Calculated properties

At the LAK on r²SCAN geometries level, an O atom (bonded to 3 Ga; 2.97 Å from the defect) at an O vacancy (charge +2; the missing O was bonded to 2 Ga and 1 Zn; nearest metals Ga at 2.5 Å, Zn at 2.7 Å, Ga at 2.7 Å, Ga at 2.9 Å and Ga at 3.1 Å) in a-In–Ga–Zn–O with cation ratio In:Ga:Zn = 1:2:1 (remark: such values missed their lab check; a learned potential made the glass) shows a ¹⁷O quadrupolar coupling constant C_Q of 5.88 MHz.

At the LAK on r²SCAN geometries level, an O atom (bonded to 1 Ga and 2 Zn; 3.06 Å from the defect) at an O vacancy (charge +2; the missing O was bonded to 1 Ga and 3 Zn; nearest metals Zn at 2.2 Å, Zn at 2.3 Å, Zn at 2.3 Å, Ga at 2.7 Å and Zn at 3.2 Å) in a-In–Ga–Zn–O with cation ratio In:Ga:Zn = 1:1:2 (remark: such values missed their lab check; a learned potential made the glass) shows a ¹⁷O quadrupolar coupling constant C_Q of 4.18 MHz.

At the DFT-r2SCAN level, an O atom (bonded to 2 Ga and 1 Zn; to 2 Ga and 2 Zn without the defect; 2.90 Å from the defect) at an O vacancy (charge 0; the missing O was bonded to 2 Ga and 1 Zn; nearest metals Ga at 1.4 Å, Ga at 1.6 Å, Zn at 2.4 Å, Ga at 3.1 Å and Ga at 3.3 Å) in amorphous Ga-Zn oxide (Ga:Zn = 2:1) (remark: such values missed their lab check; a learned potential made the glass) shows a ¹⁷O quadrupolar coupling constant C_Q of 4.22 MHz and a η (EFG) of 0.70.

According to DFT-r2SCAN, an O atom (bonded to 3 Ga; 2.86 Å from the defect) at an O vacancy (charge 0; the missing O was bonded to 3 Ga; nearest metals Ga at 1.6 Å, Ga at 1.7 Å, Ga at 1.8 Å, Ga at 3.2 Å and Ga at 3.4 Å) in amorphous Ga2O3 (remark: such values missed their lab check; a learned potential made the glass) has a ¹⁷O quadrupolar coupling constant C_Q of 4.24 MHz and a η (EFG) of 0.25.

At the HSE06 on r²SCAN geometries level, an O atom (bonded to 3 In and 1 Ga; 2.75 Å from the defect) at an O vacancy holding one H (charge +1; as H on metal; the missing O was bonded to 2 Ga and 1 Zn; nearest metals Ga at 1.8 Å, Zn at 1.9 Å, Ga at 2.8 Å, Ga at 3.2 Å and In at 3.5 Å) in a-In–Ga–Zn–O with cation ratio In:Ga:Zn = 10:1:1 (remark: such values missed their lab check; a learned potential made the glass) shows a ¹⁷O quadrupolar coupling constant C_Q of -2.74 MHz.

According to LAK on r²SCAN geometries, an O atom (bonded to 2 Ga and 1 Zn; 3.48 Å from the defect) at interstitial H (charge -1; as a hydroxyl; nearest metals Ga at 2.5 Å, Ga at 2.8 Å, Ga at 2.8 Å, Ga at 2.8 Å and Zn at 3.2 Å) in amorphous Ga-Zn-O with Ga:Zn = 5:1 (remark: such values missed their lab check; a learned potential made the glass; metals trap two of the electrons) has a ¹⁷O quadrupolar coupling constant C_Q of 4.81 MHz.

At the DFT-r2SCAN level, an O atom (neighbours Ga at 2.02 Å (which has 4 O), In at 2.17 Å (6 O), In at 2.23 Å (6 O), In at 2.23 Å (5 O); 2.44 Å from the defect) at an O vacancy holding one H (charge +1; as H on metal; the missing O was bonded to 2 In and 1 Ga; nearest metals Ga at 1.8 Å, In at 2.2 Å, In at 2.3 Å, In at 3.6 Å and Ga at 3.7 Å) in a-In–Ga–Zn–O with cation ratio In:Ga:Zn = 3:2:1 (remark: such values missed their lab check; a learned potential made the glass) shows a ¹⁷O quadrupolar coupling constant C_Q of 3.16 MHz and a η (EFG) of 0.46.

At the LAK on r²SCAN geometries level, an O atom (bonded to 1 Ga and 3 Zn; 3.33 Å from the defect) at an O vacancy (charge 0; the missing O was bonded to 2 Ga and 1 Zn; nearest metals Ga at 1.4 Å, Zn at 1.9 Å, Ga at 2.0 Å, Ga at 3.3 Å and Ga at 3.4 Å) in amorphous Ga-Zn oxide (Ga:Zn = 1:1) (remark: such values missed their lab check; a learned potential made the glass) shows a ¹⁷O quadrupolar coupling constant C_Q of -3.38 MHz.

According to LAK on r²SCAN geometries, an O atom (bonded to 3 In and 1 Ga at 2.13 to 2.28 Å) in amorphous In-Ga-O with In:Ga = 2:1 (quenched, defect-free, sample ID 6) (remark: such values missed their lab check; a learned potential made the glass) has a ¹⁷O quadrupolar coupling constant C_Q of 1.57 MHz.

According to HSE06 on r²SCAN geometries, an O atom (bonded to 2 In and 1 Ga; 3.69 Å from the defect) at interstitial H (charge -1; as a hydroxyl; nearest metals Ga at 2.3 Å, Ga at 2.5 Å, Ga at 2.5 Å, Ga at 2.6 Å and In at 3.0 Å) in amorphous In-Ga-O with In:Ga = 1:2 (remark: such values missed their lab check; a learned potential made the glass; metals trap two of the electrons, and in HSE06 such forms are almost never as stable as charge +1; includes a lasting rearrangement of the glass) has a ¹⁷O quadrupolar coupling constant C_Q of 5.41 MHz.

At the LAK on r²SCAN geometries level, an O atom (bonded to 3 Ga; 1.97 Å from the defect) at interstitial H (charge +1; as a hydroxyl; nearest metals Ga at 2.5 Å, Ga at 2.6 Å, Ga at 2.6 Å, Ga at 3.1 Å and Ga at 3.2 Å) in a-In–Ga–Zn–O with cation ratio In:Ga:Zn = 1:4:1 (remark: such values missed their lab check; a learned potential made the glass) shows a ¹⁷O quadrupolar coupling constant C_Q of 4.65 MHz.

According to LAK on r²SCAN geometries, an O atom (bonded to 2 Ga and 1 Zn; 3.25 Å from the defect) at an O vacancy (charge 0; the missing O was bonded to 1 Ga and 3 Zn; nearest metals Zn at 1.5 Å, Ga at 2.2 Å, Zn at 2.4 Å, Zn at 2.6 Å and Ga at 3.1 Å) in a-In–Ga–Zn–O with cation ratio In:Ga:Zn = 1:3:6 (remark: such values missed their lab check; a learned potential made the glass; it may ionize in a larger cell) has a ¹⁷O quadrupolar coupling constant C_Q of 5.76 MHz.

At the DFT-r2SCAN level, an O atom (bonded to 1 In, 2 Ga and 1 Zn; 2.71 Å from the defect) at an O vacancy holding one H (charge -1; as H on metal; the missing O was bonded to 1 In and 2 Ga; nearest metals Ga at 1.7 Å, In at 1.8 Å, Ga at 2.1 Å, Ga at 3.0 Å and Ga at 3.5 Å) in a-In–Ga–Zn–O with cation ratio In:Ga:Zn = 2:3:1 (remark: such values missed their lab check; a learned potential made the glass; the structure isn't a minimum in HSE06; metals trap two of the electrons, and in HSE06 such forms are almost never as stable as charge +1; includes a lasting rearrangement of the glass) shows a ¹⁷O quadrupolar coupling constant C_Q of 2.93 MHz and a η (EFG) of 0.82.

At the LAK on r²SCAN geometries level, an O atom (bonded to 4 In; 2.16 Å from the defect) at interstitial H (charge -1; as a hydroxyl; nearest metals Zn at 2.3 Å, In at 2.5 Å, In at 2.7 Å, In at 2.8 Å and In at 2.9 Å) in amorphous In-Zn oxide (In:Zn = 2:1) (remark: such values missed their lab check; a learned potential made the glass; it may ionize in a larger cell; metals trap two of the electrons, and in HSE06 such forms are almost never as stable as charge +1) shows a ¹⁷O quadrupolar coupling constant C_Q of 3.70 MHz.

At the LAK on r²SCAN geometries level, an O atom (bonded to 2 In and 1 Zn; 3.75 Å from the defect) at an O vacancy holding two H (charge 0; as two H on metals; the missing O was bonded to 2 In and 2 Zn; nearest metals In at 2.2 Å, In at 2.2 Å, Zn at 2.4 Å, Zn at 3.1 Å and Zn at 3.1 Å) in a-In–Ga–Zn–O with cation ratio In:Ga:Zn = 2:1:3 (remark: such values missed their lab check; a learned potential made the glass) shows a ¹⁷O quadrupolar coupling constant C_Q of 4.48 MHz.

According to HSE06 on r²SCAN geometries, an O atom (bonded to 1 Ga and 3 Zn; to 1 Ga and 2 Zn without the defect; 2.84 Å from the defect) at interstitial H (charge -1; as a hydroxyl; nearest metals Zn at 2.3 Å, Zn at 2.4 Å, Zn at 2.6 Å, Ga at 2.6 Å and Zn at 2.6 Å) in amorphous Ga-Zn-O with Ga:Zn = 1:5 (remark: such values missed their lab check; a learned potential made the glass; metals trap two of the electrons, and in HSE06 such forms are almost never as stable as charge +1; includes a lasting rearrangement of the glass) has a ¹⁷O quadrupolar coupling constant C_Q of 3.13 MHz.

At the r²SCAN with semicore states level, an O atom (bonded to 3 In and 1 Zn at 2.00 to 2.31 Å) in amorphous In-Zn oxide (In:Zn = 1:1) (defect-free, quenched sample 7) (remark: such values missed their lab check; a learned potential made the glass) shows a ¹⁷O quadrupolar coupling constant C_Q of 2.80 MHz.

According to HSE06 on r²SCAN geometries, an O atom (bonded to 1 In and 2 Ga; 3.62 Å from the defect) at an O vacancy holding two H (charge 0; as two H on metals; the missing O was bonded to 3 Ga; nearest metals Ga at 2.0 Å, Ga at 2.1 Å, Ga at 2.5 Å, Ga at 3.4 Å and In at 3.5 Å) in amorphous In-Ga oxide (In:Ga = 1:5) (remark: such values missed their lab check; a learned potential made the glass) has a ¹⁷O quadrupolar coupling constant C_Q of 5.82 MHz.

According to HSE06 on r²SCAN geometries, an O atom (bonded to 3 In and 1 Ga; 3.66 Å from the defect) at an O vacancy (charge +2; the missing O was bonded to 2 In and 2 Ga; nearest metals Ga at 2.0 Å, Ga at 2.1 Å, In at 2.6 Å, In at 2.7 Å and In at 3.6 Å) in amorphous In-Ga-O with In:Ga = 3:1 (remark: such values missed their lab check; a learned potential made the glass) has a ¹⁷O quadrupolar coupling constant C_Q of -1.59 MHz.

At the LAK on r²SCAN geometries level, an O atom (bonded to 2 Ga and 1 Zn; 3.76 Å from the defect) at interstitial H (charge +1; as a hydroxyl; nearest metals Ga at 2.6 Å, In at 2.7 Å, In at 2.7 Å, Ga at 3.0 Å and Zn at 3.4 Å) in a-InGaZnO<sub>4</sub> (remark: such values missed their lab check; a learned potential made the glass; includes a lasting rearrangement of the glass) shows a ¹⁷O quadrupolar coupling constant C_Q of 4.20 MHz.

At the LAK on r²SCAN geometries level, an O atom (bonded to 2 In and 1 Ga; 3.34 Å from the defect) (the lower in coupling of 2 such) at an O vacancy with one H 3.4 Å away (charge -1; as H on metal; the missing O was bonded to 3 In and 1 Ga; the metals nearest to the vacant site are In at 1.5 Å, In at 2.0 Å, Ga at 2.2 Å, In at 3.3 Å and Ga at 3.6 Å) in amorphous In-Ga oxide (In:Ga = 1:1) (remark: such values missed their lab check; a learned potential made the glass; metals trap two of the electrons, and in HSE06 such forms are almost never as stable as charge +1) shows a ¹⁷O quadrupolar coupling constant C_Q of -4.22 MHz.

At the HSE06 on r²SCAN geometries level, an O atom (bonded to 3 In and 1 Ga; to 3 In and 1 Zn without the defect; 2.94 Å from the defect) at interstitial H (charge -1; as a hydroxyl; nearest metals In at 2.3 Å, Zn at 2.3 Å, Zn at 2.6 Å, In at 2.7 Å and In at 2.8 Å) in amorphous In-Ga-Zn oxide (In:Ga:Zn = 3:1:1) (remark: such values missed their lab check; a learned potential made the glass; it may ionize in a larger cell; metals trap two of the electrons, and in HSE06 such forms are almost never as stable as charge +1) shows a ¹⁷O quadrupolar coupling constant C_Q of -3.40 MHz.

At the LAK on r²SCAN geometries level, an O atom (bonded to 1 In and 3 Zn; 3.82 Å from the defect) at interstitial H (charge +1; as a hydroxyl; nearest metals Zn at 2.4 Å, In at 2.5 Å, In at 2.6 Å, In at 2.7 Å and In at 3.0 Å) in a-In–Ga–Zn–O with cation ratio In:Ga:Zn = 5:1:6 (remark: such values missed their lab check; a learned potential made the glass; the structure isn't a minimum in HSE06) shows a ¹⁷O quadrupolar coupling constant C_Q of 2.33 MHz.

According to LAK on r²SCAN geometries, an O atom (bonded to 1 In, 1 Ga and 1 Zn; 3.41 Å from the defect) at interstitial H (charge +1; as a hydroxyl; nearest metals Ga at 2.5 Å, Ga at 2.5 Å, Ga at 3.3 Å, Zn at 3.4 Å and Ga at 3.5 Å) in amorphous In-Ga-Zn oxide (In:Ga:Zn = 1:3:2) (remark: such values missed their lab check; a learned potential made the glass) has a ¹⁷O quadrupolar coupling constant C_Q of 4.77 MHz.

At the HSE06 on r²SCAN geometries level, an O atom (bonded to 4 In; 3.60 Å from the defect) at two interstitial H from a split H2 (charge 0; as one H on metal and a hydroxyl; the metals nearest to either H are In at 1.7 Å, In at 2.7 Å, In at 2.8 Å, In at 2.9 Å and In at 3.2 Å) in a-In<sub>2</sub>O<sub>3</sub> (remark: such values missed their lab check; a learned potential made the glass; includes a lasting rearrangement of the glass) shows a ¹⁷O quadrupolar coupling constant C_Q of -3.11 MHz.

At the DFT-r2SCAN level, an O atom (bonded to 2 In and 2 Zn; 3.41 Å from the defect) at interstitial H (charge +1; as a hydroxyl; nearest metals Zn at 2.5 Å, Zn at 2.5 Å, Zn at 2.7 Å, Zn at 2.7 Å and In at 2.8 Å) in amorphous In-Zn oxide (In:Zn = 1:2) (remark: such values missed their lab check; a learned potential made the glass) shows a ¹⁷O quadrupolar coupling constant C_Q of -3.41 MHz and a η (EFG) of 0.69.

According to HSE06 on r²SCAN geometries, an O atom (bonded to 3 In and 1 Zn; 2.96 Å from the defect) at an O vacancy with one H 2.6 Å away (charge -1; as H on metal; the missing O was bonded to 3 In and 1 Zn; the metals nearest to the vacant site are Ga at 1.7 Å, In at 1.7 Å, In at 2.5 Å, In at 2.9 Å and Zn at 3.2 Å) in a-In–Ga–Zn–O with cation ratio In:Ga:Zn = 4:1:1 (remark: such values missed their lab check; a learned potential made the glass; metals trap two of the electrons, and in HSE06 such forms are almost never as stable as charge +1) has a ¹⁷O quadrupolar coupling constant C_Q of 2.26 MHz.

According to LAK on r²SCAN geometries, an O atom (bonded to 3 In; 3.52 Å from the defect) at an O vacancy holding two H (charge +2; as one H on metal and a hydroxyl; the missing O was bonded to 3 In; nearest metals In at 2.0 Å, In at 2.1 Å, In at 2.3 Å, Zn at 3.4 Å and In at 3.6 Å) in amorphous In-Zn-O with In:Zn = 5:1 (remark: such values missed their lab check; a learned potential made the glass) has a ¹⁷O quadrupolar coupling constant C_Q of 3.41 MHz.

According to LAK on r²SCAN geometries, an O atom (neighbours Zn at 1.89 Å (which has 4 O), Zn at 1.94 Å (4 O), Zn at 1.96 Å (3 O), Zn at 2.04 Å (5 O); 2.79 Å from the defect) at interstitial H (charge -1; as H on metal; nearest metals Zn at 1.7 Å, Zn at 1.7 Å, Zn at 2.9 Å, Zn at 3.1 Å and Zn at 3.2 Å) in amorphous In-Zn-O with In:Zn = 1:5 (remark: such values missed their lab check; a learned potential made the glass; usually not the lowest form at this charge) has a ¹⁷O quadrupolar coupling constant C_Q of 2.42 MHz and a η (EFG) of 0.70.